First-principles data

Calculations on substitutional nitrogen on the sulfur site (site 1 of 8) in trigonal Hf2ZrNbS8 [#156] (1-in-24 replacement) with PET-OMat-S (machine-learned potential) (remark: doubtful: it includes the strain energy of another functional's geometry) yield a ΔE_sub of 1.35 eV.

With r2SCAN+rVV10, we obtain for substitutional indium on the silicon site in tetragonal Be2SnSiP4 [#82] (1-in-5 replacement) (remark: doubtful: it includes the strain energy of another functional's geometry) a ΔE_sub of 1.14 eV.

Calculations on substitutional cadmium on the zinc site in trigonal Zr3IrRhAuZn3 [#143] (1-in-9 replacement) with r2SCAN yield a ΔE_sub of 0.53 eV.

With r2SCAN, we obtain for substitutional zinc on the cobalt site (next to 2 Co and 10 Cu) in orthorhombic Co2PtCu5 [#65] (1-in-8 replacement) (remark: doubtful) a ΔE_sub of -0.86 eV.

Calculations on substitutional bismuth on the antimony site (site 3 of 3) in tetragonal Sr2Pd3CuSb4 [#115] (1-in-16 replacement) with HSE06 yield a ΔE_sub of 0.50 eV.

Calculations on Cd substituting for Sb (site 3 of 3) in La4Ni3Sb8 [Fmm2] (1 in 16) with r2SCAN yield a ΔE_sub of 1.70 eV.

Calculations on substitutional iridium on the nickel site in cubic trinickel silicide [#221] (1-in-24 replacement) with MACE-MPA-0 (machine-learned potential) yield a ΔE_sub of 0.44 eV.

Calculations on substitutional lithium on the ruthenium site in hexagonal ruthenium monoboride [#187] (1-in-18 replacement) with PBEsol yield a ΔE_sub of 2.35 eV.

Calculations on substitutional phosphorus on the titanium site in titanium(IV) oxide-II [#60] (1-in-16 replacement) with GAM (remark: doubtful: it includes the strain energy of another functional's geometry) yield a ΔE_sub of 4.40 eV.

With PET-OMAD-S+D3(BJ) (machine-learned potential), we obtain for Zn substituting for Ag in Cs4Au3Ag [Pmm2] (1 in 4) a ΔE_sub of -0.26 eV.

Calculations on S substituting for N (site 1 of 2) in Ti8CN3 [P-4m2] (1 in 6) with MACE-MPA-0 (machine-learned potential) yield a ΔE_sub of 2.22 eV.

With SevenNet-l3i5 (machine-learned potential), we obtain for substitutional selenium on the sulfur site (5-fold site) in orthorhombic RbUCuS3 [#63] (1-in-18 replacement) a ΔE_sub of 0.27 eV.

Calculations on substitutional silicon on the aluminum site (site 1 of 4) in orthorhombic Al6As5Sb [#25] (1-in-12 replacement) with HSE06 (remark: doubtful) yield a ΔE_sub of 2.11 eV.

Calculations on Sb substituting for Cd in Cu2CdSiS2Se2 [C2] (1 in 4) with HSE06 (remark: doubtful: it includes the strain energy of another functional's geometry) yield a ΔE_sub of 2.81 eV.

With PET-OMAD-S (machine-learned potential), we obtain for substitutional cadmium on the niobium site (7-fold site) in monoclinic Nb3B4 [#12] (1-in-15 replacement) a ΔE_sub of 3.84 eV.

Calculations on Al substituting for Zn (site 4 of 7) in Zn7S4Se3 [Cm] (1 in 14) with MACE-MPA-0 (machine-learned potential) yield a ΔE_sub of -0.18 eV.

With optPBE-vdW, we obtain for substitutional tantalum on the niobium site in tetragonal NbRh4Al5 [#123] (1-in-4 replacement) (remark: doubtful: it includes the strain energy of another functional's geometry) a ΔE_sub of 0.19 eV.

With LDA, we obtain for substitutional cadmium on the silicon site in orthorhombic CZSiS [#31] (1-in-4 replacement) (remark: doubtful: it includes the strain energy of another functional's geometry) a ΔE_sub of 2.00 eV.

With PET-OMat-S (machine-learned potential), we obtain for substitutional nickel on the rhodium site in rhombohedral La6RhCo [#148] (1-in-4 replacement) a ΔE_sub of 1.13 eV.

Calculations on Ti substituting for Sc (site 1 of 3) in YSc3Cu4 [P4/mmm] (1 in 12) with LDA (remark: doubtful: it includes the strain energy of another functional's geometry) yield a ΔE_sub of 0.60 eV.

Calculations on W substituting for Cr in VCr4Al [F-43m] (1 in 16) with r2SCAN yield a ΔE_sub of 0.52 eV.

With r2SCAN, we obtain for Sn substituting for Ta in monoclinic LaTaO4 [P21/c] (1 in 4) a ΔE_sub of 7.27 eV.

With OFR2, we obtain for substitutional antimony on the tellurium site (site 3 of 3) in trigonal ZrMoSeTe3 [#156] (1-in-12 replacement) (remark: doubtful: it includes the strain energy of another functional's geometry) a ΔE_sub of 1.31 eV.

With PBEsol, we obtain for Cu substituting for Ag in Y2Pd5Ag [I4/mmm] (1 in 4) a ΔE_sub of 0.16 eV.